Relaxed structures from a DFT study of these cases:
- W on Zn's site with added H near the interface of amorphous HfO2 on amorphous InGaZn4O7
- W on Zn's site near the interface of amorphous HfO2 on amorphous InGaZn4O7

They can include metastable forms and reference structures, such as a clean host or a free molecule. Learned potentials proposed many of the starting structures, and made any amorphous part.

A periodic cell (Ga11Hf40In11O157WZn43), relaxed in r2SCAN:
263
Lattice="11 0 0 0 11 0 0 0 26.5684" pbc="T T T"
O 4.373 8.582 0.042
O 10.923 7.091 0.522
O 2.956 6.413 0.594
In 1.464 2.525 0.846
O 6.732 8.947 0.917
O 9.697 9.474 0.859
Zn 7.334 7.103 1.116
Zn 0.099 10.798 1.062
O 1.888 9.98 1.163
O 6.166 5.551 1.294
Zn 5.891 1.774 1.44
Zn 2.873 8.355 1.393
O 1.264 4.484 1.451
O 5.16 10.96 1.492
In 7.964 10.477 1.603
O 10.839 1.568 2.002
Zn 4.412 5.985 1.96
Zn 3.303 0.042 2.089
Zn 10.151 7.896 2.178
O 7.781 1.428 2.281
O 2.609 1.831 2.45
O 5.348 3.256 2.514
Zn 5.512 9.127 2.549
O 8.875 4.117 2.65
Zn 6.897 4.351 2.69
Ga 9.274 2.354 2.77
O 8.405 7.249 2.769
O 4.184 7.79 2.81
Zn 1.444 5.17 3.21
O 3.433 5.404 3.578
O 0.094 6.517 3.612
O 7.024 9.946 3.579
Zn 0.964 1.833 3.713
In 3.72 3.202 3.735
O 10.261 9.177 3.873
O 3.973 10.556 3.943
In 9.026 5.702 4.112
Zn 5.763 0.249 4.371
O 1.694 3.523 4.404
O 9.947 1.871 4.497
O 2.178 8.355 4.524
Zn 8.208 8.709 4.493
O 7.067 4.88 4.596
Ga 3.583 7.016 4.6
Ga 0.395 7.955 4.746
Zn 10.149 10.935 4.709
O 5.021 2.064 5.016
O 1.271 0.293 5.075
Ga 2.741 10.023 5.146
Zn 6.372 3.362 5.482
O 5.067 7.401 5.622
O 8.276 7.185 5.667
O 10.065 4.961 5.845
Zn 1.063 4.684 5.901
Zn 9.576 3.066 6.098
Zn 6.518 6.148 6.074
O 8.892 10.344 6.071
O 2.417 6.092 6.215
O 6 10.852 6.365
Ga 1.193 1.345 6.634
O 0.113 7.928 6.56
O 7.779 2.405 6.707
Zn 5.378 8.977 6.692
Zn 4.683 1.33 6.775
Ga 7.701 0.487 6.89
O 0.474 2.997 6.919
O 5.379 4.517 6.891
O 3.294 9.471 6.862
In 9.49 6.556 7.319
Zn 10.221 9.559 7.349
O 2.86 1.113 7.396
Zn 3.706 5.266 7.471
Zn 2.011 7.678 7.513
O 0.094 0.304 7.701
O 7.69 5.489 7.985
O 6.371 8.323 8.298
In 6.646 3.612 8.393
O 5.223 2.023 8.538
Ga 2.69 10.459 8.457
O 7.728 0.265 8.712
Zn 0.642 3.882 8.71
O 10.709 5.58 8.769
O 3.483 6.898 8.81
O 9.444 8.389 8.752
O 1.485 9.094 8.843
O 2.609 4.135 8.899
Zn 3.332 2.353 9.242
Zn 4.655 8.351 9.349
Ga 0.259 0.928 9.435
Zn 5.793 0.493 9.555
In 6.75 6.41 9.585
O 4.22 10.242 9.594
In 7.736 9.325 9.738
O 2.063 0.783 9.846
O 10.642 2.592 9.809
O 5.32 4.907 10.105
In 10.97 8.93 10.295
Zn 8.304 1.368 10.389
O 7.379 3.116 10.443
In 3.268 5.55 10.428
O 10.145 10.886 10.417
Ga 10.29 5.911 10.499
O 6.053 7.971 10.802
O 8.434 6.132 10.959
O 4.052 2.078 11.148
O 0.54 7.112 11.14
O 6.96 10.989 11.064
Zn 5.567 3.35 11.355
O 8.935 8.875 11.504
In 3.371 10.967 11.537
Zn 8.403 4.256 11.664
Zn 10.701 2.61 11.753
O 10.401 4.553 11.78
O 1.64 9.799 12
O 2.255 4.633 12.082
O 3.678 6.893 12.233
Zn 9.38 10.629 12.228
Zn 2.644 2.707 12.325
Zn 1.984 7.936 12.304
O 9.059 1.587 12.374
Ga 5.192 7.942 12.449
Zn 8.285 7.421 12.527
O 4.798 9.73 12.589
Zn 6.438 10.832 12.888
O 0.974 1.824 12.955
Zn 0.621 5.387 13.081
O 5.168 3.995 13.216
Zn 3.535 5.13 13.548
O 6.539 7.094 13.456
O 3.636 0.787 13.621
O 8.214 4.137 13.633
Zn 1.086 10.842 13.657
O 6.535 1.627 13.837
Ga 8.279 2.284 13.948
O 1.236 7.093 13.919
O 10.15 9.932 13.89
Zn 6.501 5.116 13.951
O 9.639 6.852 14.099
O 2.913 3.172 14.336
O 7.152 9.669 14.324
Zn 4.276 10.247 14.604
Hf 4.764 2.249 14.667
O 10.903 4.274 14.68
Hf 1.096 2.641 14.936
W 10.707 8.19 14.896
O 4.468 8.344 14.88
O 1.578 9.339 14.941
O 9.371 1.544 15.275
O 3.152 5.705 15.379
Hf 8.704 10.354 15.38
Hf 9.249 5.161 15.458
Hf 2.628 7.635 15.532
Hf 6.508 7.877 15.549
O 1.114 0.785 15.566
O 7.28 5.919 15.617
O 4.774 0.718 16.076
O 5.069 3.738 16.085
O 8.502 8.366 16.065
O 8.12 3.695 16.278
O 0.775 7.409 16.411
O 10.454 9.625 16.363
O 7.5 0.498 16.509
O 1.769 3.332 16.749
O 5.375 6.639 16.974
Hf 1.365 10.352 17.005
Hf 3.35 4.621 17.107
O 5.952 9.134 17.063
O 2.9 8.923 17.185
O 9.687 5.877 17.296
Hf 8.709 2.015 17.382
Hf 6.544 4.804 17.378
Hf 10.155 7.855 17.609
Hf 5.847 0.134 17.672
O 2.098 0.795 18.101
O 10.288 0.857 18.058
O 10.17 3.366 18.214
O 2.98 6.309 18.192
Hf 4.483 7.985 18.2
Hf 0.962 2.346 18.481
O 4.88 4.339 18.497
O 7.542 3.301 18.625
O 0.299 9.501 18.663
O 7.523 5.995 18.773
O 8.73 8.783 18.85
O 7.67 0.651 18.889
O 4.735 9.944 18.95
O 2.344 3.861 19.106
O 5.161 1.558 19.188
Hf 9.149 4.84 19.293
O 0.435 7.065 19.335
Hf 9.453 10.643 19.595
O 5.599 7.515 19.821
Hf 1.808 5.714 20.037
Hf 4.202 3.259 20.08
Hf 7.653 7.75 20.233
Hf 1.098 8.791 20.394
O 0.791 1.959 20.452
Hf 7.26 2.072 20.518
Hf 4.391 0.009 20.56
O 10.933 4.685 20.571
O 2.792 7.574 20.605
O 2.443 10.332 20.578
O 9.143 1.291 20.78
O 9.003 6.453 20.819
O 8.601 3.747 20.881
O 5.873 3.52 21.097
O 10.916 10.381 21.071
O 3.41 1.69 21.23
O 3.485 4.944 21.176
O 8.396 9.597 21.231
O 6.246 0.466 21.339
Hf 10.298 2.795 21.562
Hf 4.684 7.449 21.685
Hf 1.655 0.697 21.908
O 4.716 9.504 21.915
O 10.953 8.008 22.048
O 6.743 8.027 22.109
O 1.351 5.921 22.254
Hf 10.144 5.937 22.45
O 5.711 5.937 22.592
O 7.502 2.379 22.728
Hf 6.626 10.051 22.729
O 1.607 3.146 22.83
O 10.851 1.17 22.91
Hf 9.919 9.884 22.874
Hf 6.496 4.118 23.008
O 1.63 9.717 23.046
Hf 2.836 4.592 23.089
O 10.281 3.996 23.192
O 8.24 5.519 23.374
O 3.548 7.339 23.353
Hf 1.517 7.687 23.465
O 4.562 3.505 23.613
O 8.306 10.901 23.559
O 8.845 8.274 23.742
O 2.347 0.964 23.849
Hf 7.104 7.101 24.08
O 5.712 0.55 24.2
O 10.902 6.709 24.432
Hf 0.512 2.415 24.525
O 6.083 8.888 24.473
Hf 7.694 1.511 24.666
Hf 4.068 1.874 24.848
O 2.393 5.667 24.763
O 10.764 9.695 24.764
Zn 9.151 4.144 24.905
O 9.522 2.083 25.043
O 7.227 3.631 24.983
Hf 1.856 10.385 25.131
O 5.598 6.074 25.193
O 2.078 8.336 25.304
Hf 3.898 7.098 25.433
O 2.4 2.933 25.551
Hf 9.834 8.102 25.646
O 10.98 4.083 25.725
O 3.686 0.041 25.78
O 8.162 7.021 25.886
O 0.79 0.903 26.047
Hf 5.563 10.156 26.065
O 7.29 0.337 26.298
O 5.184 2.568 26.32
Zn 5.938 4.395 26.29
Hf 1.084 5.639 26.384

A periodic cell (Ga11Hf40In11O157WZn43, charge +3, net moment 1 μB), relaxed in r2SCAN:
263
Lattice="11 0 0 0 11 0 0 0 26.5684" pbc="T T T"
O 4.35 8.557 0.083
O 2.894 6.411 0.617
O 10.886 7.095 0.571
In 1.501 2.521 0.818
O 9.688 9.494 0.89
O 6.706 8.958 0.956
Zn 0.121 10.789 1.105
Zn 7.308 7.116 1.155
O 6.157 5.545 1.319
Zn 5.877 1.766 1.436
O 1.224 4.459 1.44
Zn 2.838 8.34 1.432
O 1.849 9.951 1.382
O 5.132 10.959 1.525
In 7.947 10.491 1.61
O 10.867 1.574 2.009
Zn 4.401 6.003 1.956
Zn 3.29 0.034 2.149
Zn 10.153 7.92 2.212
O 7.794 1.428 2.312
O 2.631 1.852 2.441
O 5.413 3.226 2.579
Zn 5.494 9.147 2.583
O 8.908 4.115 2.662
Zn 6.936 4.355 2.691
Ga 9.299 2.349 2.767
O 8.409 7.248 2.804
O 4.188 7.785 2.84
Zn 1.46 5.153 3.189
O 3.441 5.4 3.585
O 0.121 6.502 3.646
O 7.035 9.944 3.609
Zn 0.986 1.834 3.705
In 3.744 3.202 3.728
O 10.267 9.163 3.914
O 4.008 10.559 3.994
In 9.067 5.688 4.12
Zn 5.797 0.262 4.389
O 1.727 3.512 4.417
O 9.97 1.867 4.505
Zn 8.211 8.667 4.464
O 7.114 4.868 4.612
Ga 3.606 7.021 4.596
O 2.198 8.35 4.575
Zn 10.163 10.933 4.713
Ga 0.416 7.946 4.769
O 5.037 2.067 5.045
O 1.298 0.295 5.089
Ga 2.761 10.021 5.171
Zn 6.396 3.355 5.47
O 8.303 7.177 5.691
O 5.076 7.386 5.652
Zn 1.084 4.668 5.899
O 10.09 4.947 5.863
Zn 6.549 6.149 6.048
Zn 9.6 3.054 6.099
O 8.94 10.388 6.118
O 2.426 6.075 6.236
O 6.041 10.855 6.394
Ga 1.225 1.333 6.648
O 0.133 7.926 6.585
O 7.8 2.412 6.738
Zn 5.426 8.979 6.681
Zn 4.708 1.313 6.787
Ga 7.731 0.498 6.932
O 0.496 2.977 6.927
O 5.435 4.524 6.894
O 3.331 9.473 6.882
In 9.53 6.545 7.324
O 2.895 1.117 7.412
Zn 3.757 5.268 7.429
Zn 10.234 9.556 7.364
Zn 2.04 7.663 7.519
O 0.198 0.251 7.745
O 7.755 5.458 8.021
O 6.435 8.32 8.285
In 6.667 3.62 8.409
O 5.274 2.018 8.542
Ga 2.715 10.448 8.465
Zn 0.692 3.881 8.709
O 7.772 0.262 8.752
O 10.774 5.591 8.764
O 3.562 6.88 8.785
O 9.469 8.38 8.774
O 2.67 4.117 8.874
O 1.564 9.045 8.887
Zn 3.376 2.333 9.244
Zn 4.711 8.342 9.316
Ga 0.327 0.916 9.469
Zn 5.84 0.5 9.571
In 6.822 6.423 9.576
O 4.282 10.227 9.575
O 10.73 2.586 9.807
In 7.777 9.327 9.78
O 2.135 0.762 9.863
O 5.412 4.888 10.065
In 0.012 8.928 10.298
O 7.432 3.1 10.425
In 3.36 5.52 10.374
Zn 8.312 1.325 10.452
Ga 10.336 5.923 10.489
O 10.219 10.876 10.455
O 6.121 7.976 10.771
O 8.484 6.142 10.95
O 4.123 2.064 11.147
O 6.952 10.949 11.095
O 0.562 7.126 11.163
Zn 5.643 3.326 11.366
O 8.988 8.891 11.522
In 3.49 10.933 11.51
Zn 8.449 4.262 11.647
O 10.448 4.549 11.741
Zn 10.724 2.604 11.752
O 2.336 4.621 12.006
O 1.728 9.791 11.995
O 3.768 6.89 12.11
O 9.087 1.555 12.345
Zn 2.688 2.693 12.301
Zn 2.109 7.935 12.253
Zn 9.498 10.622 12.297
Ga 5.277 7.924 12.426
Zn 8.375 7.426 12.564
O 4.87 9.691 12.646
O 1.016 1.877 12.945
Zn 0.696 5.324 13.037
Zn 6.547 10.741 12.975
O 5.222 4.018 13.171
Zn 3.622 5.166 13.433
O 6.604 7.119 13.447
O 3.536 0.686 13.586
O 8.24 4.096 13.587
O 6.49 1.613 13.741
Zn 1.517 10.931 13.67
O 1.361 7.035 13.841
Ga 8.248 2.239 13.904
Zn 6.55 5.119 13.95
O 10.118 9.78 13.946
O 9.683 6.89 14.079
O 2.953 3.133 14.319
O 7.337 9.686 14.428
O 10.946 4.261 14.617
W 10.979 8.221 14.631
Zn 4.222 10.166 14.648
Hf 4.769 2.233 14.661
O 1.767 9.273 14.902
Hf 1.129 2.646 14.956
O 4.505 8.286 14.985
O 9.324 1.489 15.212
O 3.31 5.67 15.234
Hf 9.309 5.161 15.427
O 1.115 0.746 15.486
O 7.376 5.938 15.55
Hf 6.631 7.931 15.554
Hf 2.707 7.533 15.719
Hf 8.834 10.384 15.673
O 4.602 0.742 16.046
O 5.143 3.719 16.061
O 8.143 3.713 16.228
O 0.673 7.239 16.215
O 10.652 9.398 16.243
O 7.302 0.607 16.401
O 8.473 8.392 16.374
O 1.804 3.425 16.732
Hf 3.435 4.658 16.998
O 5.655 6.725 17.031
O 5.932 9.255 17.02
Hf 1.374 10.409 17.018
O 2.905 9.083 17.231
Hf 8.559 1.985 17.31
O 9.729 5.816 17.308
Hf 6.598 4.87 17.352
Hf 5.753 0.217 17.646
O 9.71 0.291 17.616
O 3.119 6.583 17.617
Hf 10.201 7.824 17.654
O 1.785 0.973 18.113
O 10.13 3.091 18.111
Hf 4.603 8.102 18.121
O 4.901 4.462 18.468
Hf 1.016 2.687 18.617
O 7.523 3.315 18.6
O 0.309 9.477 18.62
O 7.506 0.639 18.906
O 7.573 5.967 18.854
O 8.817 8.62 18.988
O 4.74 10.006 18.976
O 2.445 4.112 19.062
O 5.066 1.639 19.173
Hf 9.16 4.748 19.262
O 0.454 7.032 19.314
Hf 9.32 10.596 19.56
O 5.568 7.519 19.818
Hf 4.226 3.343 20.074
O 0.034 4.391 20.226
Hf 1.652 5.668 20.283
Hf 7.65 7.61 20.285
O 0.708 1.886 20.448
Hf 1.078 8.808 20.379
Hf 7.234 2.078 20.513
Hf 4.352 0.065 20.571
O 2.412 10.345 20.567
O 9.109 1.268 20.717
O 2.703 7.508 20.706
O 8.606 3.699 20.837
O 9.049 6.338 20.914
O 10.835 10.339 21.021
O 5.875 3.561 21.105
O 3.339 1.76 21.179
O 8.288 9.587 21.245
O 3.37 4.871 21.32
O 6.18 0.521 21.378
Hf 10.255 2.779 21.6
Hf 4.639 7.425 21.686
Hf 1.598 0.714 21.884
O 4.69 9.495 21.878
O 10.959 8.002 22.059
O 6.705 7.974 22.151
O 1.169 5.813 22.312
O 5.642 5.906 22.614
O 7.499 2.383 22.734
Hf 6.576 10.018 22.674
O 1.387 3.044 22.764
Hf 9.907 6.133 22.762
Hf 9.895 9.847 22.834
O 10.763 1.082 22.925
O 1.572 9.706 23.027
Hf 6.398 4.081 23.067
O 10.142 4.093 23.151
Hf 2.685 4.429 23.188
O 3.548 7.405 23.387
O 8.074 5.454 23.532
Hf 1.53 7.658 23.451
O 4.469 3.446 23.618
O 8.924 8.014 23.646
O 8.251 10.775 23.608
O 2.346 0.952 23.814
Hf 6.988 7.098 24.136
O 5.655 0.58 24.238
O 6.075 8.92 24.488
Hf 7.646 1.441 24.647
Hf 0.411 2.362 24.551
O 10.944 6.725 24.564
O 2.346 5.69 24.75
O 10.69 9.687 24.753
Hf 4.035 1.82 24.876
Zn 9.05 4.062 24.923
O 7.108 3.518 25.038
Hf 1.802 10.377 25.047
O 9.464 2.046 25.074
O 5.536 6.05 25.235
O 2.048 8.361 25.299
O 2.309 2.988 25.426
Hf 3.841 7.096 25.462
O 10.905 4.079 25.701
Hf 9.816 8.115 25.704
O 3.611 10.996 25.805
O 8.104 7.112 25.913
O 0.793 0.889 26.057
Hf 5.512 10.144 26.104
O 7.216 0.367 26.338
Zn 5.859 4.36 26.339
O 4.984 2.594 26.419
Hf 1.018 5.633 26.377

A periodic cell (Ga11Hf40In11O157WZn43), relaxed in r2SCAN:
263
Lattice="11 0 0 0 11 0 0 0 26.5684" pbc="T T T"
O 4.391 8.588 0.066
O 10.929 7.097 0.529
O 2.953 6.432 0.624
In 1.461 2.525 0.849
O 6.746 8.959 0.923
O 9.705 9.479 0.863
Zn 7.332 7.108 1.121
Zn 0.108 10.802 1.067
O 1.898 9.988 1.173
O 6.167 5.55 1.289
Zn 2.881 8.365 1.416
Zn 5.882 1.789 1.451
O 1.258 4.484 1.46
O 5.166 10.971 1.486
In 7.975 10.493 1.601
O 10.838 1.572 2.008
Zn 4.42 5.991 1.974
Zn 3.31 0.054 2.094
Zn 10.151 7.904 2.184
O 7.781 1.445 2.27
O 2.61 1.84 2.458
O 5.35 3.27 2.53
Zn 5.522 9.138 2.548
O 8.878 4.13 2.654
Zn 6.901 4.362 2.692
Ga 9.274 2.366 2.77
O 8.404 7.258 2.773
O 4.202 7.797 2.827
Zn 1.444 5.181 3.215
O 3.431 5.416 3.589
O 0.094 6.528 3.616
O 7.031 9.965 3.579
Zn 0.962 1.846 3.714
In 3.717 3.212 3.743
O 10.259 9.188 3.878
O 3.975 10.565 3.946
In 9.025 5.715 4.117
Zn 5.766 0.254 4.379
O 1.692 3.534 4.413
O 9.942 1.884 4.498
O 2.178 8.367 4.519
Zn 8.206 8.724 4.494
O 7.067 4.893 4.599
Ga 3.586 7.03 4.609
Ga 0.395 7.967 4.75
Zn 10.144 10.948 4.711
O 5.024 2.07 5.016
O 1.267 0.305 5.073
Ga 2.738 10.035 5.143
Zn 6.367 3.375 5.482
O 5.059 7.41 5.648
O 8.27 7.202 5.669
Zn 1.058 4.699 5.907
O 10.059 4.976 5.85
Zn 9.57 3.08 6.098
Zn 6.516 6.158 6.08
O 8.886 10.363 6.075
O 2.41 6.11 6.224
O 5.997 10.855 6.373
Ga 1.189 1.362 6.629
O 0.108 7.943 6.562
O 7.775 2.421 6.709
Zn 5.362 8.987 6.719
Zn 4.683 1.337 6.773
Ga 7.694 0.505 6.897
O 0.466 3.01 6.921
O 5.369 4.529 6.887
O 3.283 9.485 6.861
In 9.479 6.574 7.321
Zn 10.213 9.573 7.346
O 2.858 1.131 7.388
Zn 3.705 5.29 7.477
Zn 2.007 7.687 7.522
O 0.097 0.314 7.696
O 7.669 5.52 7.985
O 6.349 8.343 8.338
In 6.638 3.637 8.395
Ga 2.675 10.474 8.449
O 5.225 2.042 8.524
O 7.719 0.287 8.72
Zn 0.635 3.9 8.709
O 9.431 8.405 8.748
O 10.701 5.598 8.766
O 3.482 6.915 8.834
O 2.599 4.161 8.892
O 1.484 9.098 8.85
Zn 3.323 2.378 9.216
Ga 0.244 0.946 9.43
Zn 4.638 8.369 9.409
Zn 5.782 0.526 9.566
In 6.722 6.441 9.591
O 4.212 10.265 9.585
In 7.726 9.353 9.74
O 2.049 0.8 9.827
O 10.648 2.613 9.817
O 5.316 4.918 10.098
In 10.958 8.942 10.289
Zn 8.287 1.38 10.397
O 7.375 3.133 10.445
In 3.268 5.546 10.44
O 10.127 10.896 10.399
Ga 10.274 5.927 10.492
O 8.418 6.141 10.941
O 6.035 7.982 10.865
O 6.932 0 11.078
O 4.043 2.117 11.096
O 0.528 7.117 11.153
Zn 5.562 3.361 11.35
In 3.358 0.002 11.5
O 8.932 8.886 11.492
Zn 8.399 4.273 11.664
Zn 10.725 2.638 11.76
O 10.396 4.578 11.782
O 1.619 9.841 11.967
O 2.267 4.625 12.107
Zn 2.01 7.99 12.233
Zn 9.373 10.637 12.216
O 3.658 6.9 12.254
O 9.072 1.595 12.351
Zn 2.689 2.684 12.383
Zn 8.187 7.455 12.467
Ga 5.162 7.958 12.532
O 4.727 9.751 12.618
Zn 6.386 10.818 12.909
O 0.973 1.851 12.989
Zn 0.659 5.435 13.043
O 5.172 3.987 13.215
O 3.657 0.907 13.524
O 6.541 7.059 13.465
O 8.216 4.131 13.637
Zn 3.552 5.123 13.571
Zn 1.073 10.879 13.652
O 6.537 1.614 13.844
Ga 8.271 2.274 13.91
O 1.236 7.251 13.892
O 10.21 9.935 13.855
Zn 6.496 5.098 13.988
O 9.574 6.851 14.079
O 7.223 9.639 14.262
O 2.927 3.205 14.403
Zn 4.033 10.261 14.582
Hf 4.778 2.234 14.686
O 10.939 4.345 14.654
W 10.641 8.152 14.827
O 4.562 8.295 14.811
O 2.04 9.621 14.928
Hf 1.104 2.697 14.964
O 9.335 1.532 15.248
Hf 8.719 10.361 15.347
Hf 9.248 5.146 15.447
O 3.145 5.74 15.39
Hf 2.696 7.692 15.466
O 1.042 0.862 15.626
O 7.293 5.907 15.649
Hf 6.516 7.854 15.564
O 4.729 0.679 16.058
O 5.082 3.748 16.081
O 8.531 8.392 16.076
O 8.168 3.699 16.289
O 0.797 7.503 16.291
O 10.526 9.623 16.269
O 7.49 0.453 16.505
O 1.757 3.366 16.797
O 5.368 6.601 16.993
Hf 1.433 10.356 16.956
Hf 3.361 4.63 17.108
O 5.95 9.099 17.068
O 2.926 8.834 17.198
Hf 8.681 1.99 17.342
O 9.762 5.899 17.252
Hf 6.566 4.718 17.423
Hf 10.183 7.892 17.558
Hf 5.826 0.089 17.67
O 2.087 0.775 18.122
O 10.239 0.833 18.09
O 10.154 3.372 18.197
Hf 4.486 7.924 18.225
O 2.977 6.259 18.267
Hf 0.927 2.321 18.497
O 7.278 2.992 18.451
O 4.858 4.306 18.513
O 0.349 9.436 18.598
O 7.61 5.865 18.795
O 7.596 0.459 18.916
O 8.768 8.692 18.868
O 4.726 9.893 18.964
O 5.098 1.499 19.201
O 2.317 3.815 19.173
Hf 9.438 5.025 19.273
O 0.34 6.94 19.312
Hf 9.397 10.605 19.583
O 5.631 7.444 19.834
Hf 4.179 3.219 20.09
Hf 1.834 5.675 20.08
Hf 7.667 7.71 20.274
Hf 7.22 2.024 20.412
Hf 1.081 8.767 20.362
O 0.695 1.96 20.475
O 8.614 3.698 20.558
O 2.772 7.565 20.604
O 2.407 10.305 20.58
Hf 4.36 10.973 20.564
O 10.974 4.663 20.662
O 9.066 1.204 20.771
O 9.013 6.441 20.914
O 10.892 10.34 21.046
O 5.865 3.445 21.11
O 3.362 1.659 21.227
O 3.524 4.959 21.189
O 8.363 9.544 21.233
O 6.198 0.483 21.376
Hf 10.142 2.761 21.555
Hf 4.694 7.392 21.686
Hf 1.61 0.695 21.896
O 4.712 9.455 21.901
O 10.981 7.993 22.041
O 6.729 7.995 22.137
O 1.384 5.923 22.293
Hf 10.178 5.937 22.526
O 5.741 5.893 22.604
O 7.715 2.459 22.662
Hf 6.606 10.038 22.721
O 10.826 1.162 22.907
O 1.662 3.174 22.882
Hf 9.92 9.848 22.865
Hf 6.515 4.073 22.996
Hf 2.88 4.609 23.123
O 1.62 9.726 23.053
O 10.278 3.97 23.179
O 8.255 5.482 23.428
O 3.574 7.312 23.364
Hf 1.55 7.702 23.461
O 8.305 10.871 23.536
O 4.59 3.479 23.616
O 8.876 8.224 23.73
O 2.32 0.97 23.847
Hf 7.106 7.08 24.091
O 5.734 0.572 24.19
Hf 0.528 2.421 24.508
O 10.94 6.713 24.45
O 6.103 8.89 24.484
Hf 7.733 1.485 24.645
O 2.424 5.658 24.806
O 10.756 9.691 24.762
Hf 4.063 1.871 24.853
Zn 9.14 4.116 24.904
O 7.196 3.573 24.973
O 9.537 2.078 25.064
Hf 1.851 10.395 25.129
O 5.601 6.076 25.209
O 2.102 8.348 25.3
Hf 3.904 7.105 25.463
O 2.402 2.924 25.565
O 10.985 4.09 25.712
Hf 9.842 8.103 25.657
O 3.697 0.023 25.752
O 8.166 7.031 25.896
O 0.792 0.904 26.054
Hf 5.578 10.16 26.067
O 7.314 0.336 26.283
O 5.142 2.57 26.347
Zn 5.924 4.381 26.286
Hf 1.087 5.638 26.395
